| compound | theory | remark | energy at the step's foot relative to the terrace [eV] |
|---|---|---|---|
| single Hf adatom at a close-packed step on the Ta(110) surface | RPBE | - | -1.081 |
| single Cu adatom at a close-packed step on the Pt(100) surface | RPBE | - | -0.077 |
| lone Ti adatom on stepped Ir(111) at the B step (triangular microfacet) | r2SCAN+rVV10 | the program warned about an electronic state | -0.708 |
| a single Ni adatom at an A step (with a square microfacet) of Mg(0001) | RPBE | the adatom is metastable, as it's lower once it enters or rearranges the surface | -0.844 |
| lone Ta adatom on stepped Os(0001) at the B step (triangular microfacet) | RPBE | - | -0.736 |
| single Zn adatom at a close-packed step on the Nb(110) surface | PBEsol | - | -0.634 |
| a single Mg adatom at a close-packed step of Au(100) | PBEsol | - | -0.277 |